intermetallic YSc₄Pd₅ in P4/mmm, substitutional gold on the palladium site (site 2 of 3), substitution level 1/20
functional: MS-PBEl
remark: doubtful: it includes the strain energy of another functional's geometry
energy of substitution: -0.1 eV

intermetallic Sr₂Pd₂In₃ in C2/m, substitutional tin on the indium site (4-fold site), substitution level 1/12
functional: SevenNet-l3i5 (machine-learned potential)
energy of substitution: -0.2 eV

Sc3Zr in P-6m2, Na substituting for Zr, 1 in 9
functional: SevenNet-0 (machine-learned potential)
energy of substitution: 1.6 eV

intermetallic NbNi₂Al₅ in C2/m, substitutional iron on the nickel site, substitution level 1/8
functional: r2SCAN
remark: doubtful
energy of substitution: 0.9 eV

ThMn12 in I4/mmm, Mo substituting for Mn (14-fold site), 1 in 24
functional: PBEsol
remark: doubtful: the cells may be in different spin or electronic states, so their differences needn't come from the stated change
energy of substitution: 0.0 eV

ordered SnS₁.₅Se₀.₅ in P3m1, substitutional antimony on the tin site (next to 6 S), substitution level 1/8
functional: r2SCAN+D3(BJ)
energy of substitution: 1.2 eV

Cs₂LiPO₄ in Cmc2₁, substitutional platinum on the lithium site, substitution level 1/4
functional: AM05
remark: doubtful: it includes the strain energy of another functional's geometry
energy of substitution: 6.1 eV

Ga4AlAs2Sb3 in Cm, Si substituting for Sb (site 3 of 3), 1 in 9
functional: HSE06
energy of substitution: 1.2 eV

BaVO₂H in Pmmm, substitutional nitrogen on the oxygen site, substitution level 1/12
functional: PBEsol
energy of substitution: 2.7 eV

intermetallic Ni₅AuAgIn₅ in Cm, substitutional copper on the nickel site (site 1 of 3), substitution level 1/15
functional: PET-OMat-S (machine-learned potential)
energy of substitution: 0.2 eV

lanthanum aluminum germanide (LaAlGe) in P6₃/mmc, substitutional zirconium on the lanthanum site (site 1 of 2), substitution level 1/12
functional: MACE-MPA-0 (machine-learned potential)
energy of substitution: 1.4 eV

strontium zirconium lead oxide (Sr₂ZrPbO₆) in P2₁/c, substitutional bismuth on the zirconium site, substitution level 1/4
functional: r2SCAN
energy of substitution: 8.5 eV

yttrium scandium indium nitride (YSc₃In₂N₆) in P-3m1, substitutional lead on the indium site, substitution level 1/8
functional: r2SCAN+SOC
remark: doubtful: it includes the strain energy of another functional's geometry
energy of substitution: 3.1 eV

LaTaN₂O in Fmm2, substitutional carbon on the nitrogen site (4-fold site), substitution level 1/12
functional: HSE06
remark: doubtful: it includes the strain energy of another functional's geometry
energy of substitution: 4.0 eV

Ga2TeSe in P-6m2, Sb substituting for Te, 1 in 8
functional: r2SCAN+D3(BJ)
energy of substitution: 1.4 eV

α-WC, substitutional chromium on the tungsten site, substitution level 1/18
functional: vdW-DF2
remark: doubtful: it includes the strain energy of another functional's geometry
energy of substitution: 0.6 eV